First-principles data

Task: estimate the r²SCAN result for Ag at an interstitial site in β-N4Si3 in P63/m (total magnetic moment 1 μB for q = 0 and 0 μB for q = -1) (remark: such values missed their lab check).
Answer: spectral width of the emission at T = 0 K (h⁺ capture, initial q = -1) 0.59 eV

Q: What does HISS give for a substitutional Mn impurity at the Hf site in monoclinic HfO2 (total magnetic moment 4 μB for q = -1 and 5 μB for q = -2) (remark: the host also self-traps holes; such values missed their lab check)?
A: The spectral width of the emission at T = 0 K (h⁺ capture, initial q = -2) is 0.53 eV.

Q: What does DD-r2SCAN give for Cl on C's site in 4H-SiC in P63mc (on the hexagonal site of C, net spin 0 μB at charge +3 and 1 μB at charge +2, in a metastable form at charge +3) (remark: such values missed their lab check)?
A: The photoluminescence linewidth at 0 K for recombination of a conduction-band electron with the defect in charge state +3 is 0.26 eV and the spectral width of the emission at T = 0 K (h⁺ capture, initial q = +2) is 0.47 eV.

Q: What does HISS give for a single vacancy neighboring a Ga substitutional in diamond cubic Si in Fd-3m (total magnetic moment 1 μB for q = 0 and 2 μB for q = -1) (remark: the spin is unsure; such values missed their lab check)?
A: The photoluminescence linewidth at 0 K for recombination of a conduction-band electron with the defect in charge state 0 is 0.14 eV and the spectral width of the emission at T = 0 K (h⁺ capture, initial q = -1) is 0.06 eV.

Q: What does HSE give for a substitutional Os impurity at the Ga site in wurtzite GaN in P63mc (total magnetic moment 1 μB for q = +2 and 0 μB for q = +1) (remark: such values missed their lab check)?
A: The photoluminescence linewidth at 0 K for recombination of a conduction-band electron with the defect in charge state +2 is 0.40 eV and the spectral width of the emission at T = 0 K (h⁺ capture, initial q = +1) is 0.38 eV.